DFT results

## LaSbO4 [P21/c], at 300 K
DFT (r2SCAN) results
median free path of the heat carriers: 19 nm
median speed of heat-carrying phonons: 2.1 km/s
median lifetime of the phonons responsible for heat conduction: 8.7 ps

## BiScCr2O6 [R3]
r2SCAN+U results
remark: without LO-TO splitting
top zone-centre optical mode: 686 cm^-1

## Mg2TiGeN4 [#31], n-type conduction
HSE06 with spin–orbit coupling results
maximum PF/τ at 300 K: 5.9 ×10¹⁰ W/(m K² s)
maximum PF/τ at 600 K: 15 ×10¹⁰ W/(m K² s)
maximum PF/τ at 900 K: 27 ×10¹⁰ W/(m K² s)

## CsCa(CO3)F [#189]
DFT (r2SCAN) results
remark: signs depend on the cell's orientation
electronic part of the linear electro-optic coefficient r11: -0.80 pm/V